Calculated properties

Hf2SbTe2 (P21/m, no. 11) | r2SCAN+rVV10 | volume-normalised absorption cross-section of a small spherical particle in water over 400–700 nm 15 μm²/μm³ | volume-normalised absorption cross-section of a small spherical particle in water over 700–1350 nm 7.9 μm²/μm³
SnNS (P21/c) | r2SCAN+rVV10 | E_f -0.30 eV atom⁻¹
Ir2PdZn8 (Cmmm, no. 65) | r²SCAN | DOS at the Fermi level 0.38 per eV per atom
ScPd2Cu (P4/mmm, no. 123) | r²SCAN | shear modulus of elasticity 56.9 GPa | Young's modulus E 152 GPa | Poisson's ratio 0.33 | density ρ 8.92 g/cm3 | bulk modulus −V(∂P/∂V) 151 GPa | A_U 0.33
ZnAlBS4 (I-4, no. 82) | r²SCAN | nearest-neighbour B–S distance 1.93 angstrom | nearest-neighbour Al–S distance 2.27 angstrom | nearest-neighbour Zn–S distance 2.33 angstrom
Tl3Ni2CoF9 (P-3m1, no. 164) | HSE06 | computed band gap 4.54 eV
MnZnB (Cmcm, no. 63) | r²SCAN | magnitude of e²qQ/h at the Zn site 9.49 MHz | position of the highest-frequency peak in the zinc NQR spectrum 2.84 MHz | electric field gradient (EFG) V_zz at boron nuclei -0.53 ×10²¹ V/m² | asymmetry parameter η of the B EFG tensor 0.32 | magnitude of e²qQ/h at the B site 0.524 MHz | position of the highest-frequency peak in the boron NQR spectrum 0.266 MHz
RbHg2AlSe4 (I222, no. 23) | HSE06 | computed direct band gap 2.27 eV | computed electronic band gap E_g with SOC included 2.03 eV | computed SOC-corrected minimum direct gap 2.19 eV
V6PtSn (Pm-3, no. 200) | r²SCAN | ε_2 at 0.5 eV excluding the intraband (Drude) term 87 | ε_2 at 0.75 eV excluding the intraband (Drude) term 52 | ε_2 at 1 eV excluding the intraband (Drude) term 46 | ε_2 at 1.25 eV excluding the intraband (Drude) term 48 | ε_2 at 1.5 eV excluding the intraband (Drude) term 46 | ε_2 at 2 eV excluding the intraband (Drude) term 32
La2NiGa2 (C2/m, no. 12) | r²SCAN | unscreened intraband plasma energy 2.81 eV | lowest bare plasma energy over all polarisations 1.86 eV | energy of the lowest-lying plasmon 12.42 eV | negative of the ratio of the real to the imaginary part of the permittivity at 633 nm 0.09 | absorptance averaged over the solar spectrum in the opaque limit 43 % | visible light transmission (VLT) through a 10 nm film 28 %
Mg2PtIn (P63/mmc, no. 194) | r²SCAN | E_f -0.61 eV atom⁻¹
Sr3NiTc2O9 (P-3m1, no. 164) | r2SCAN+U | computed band gap 0.00 eV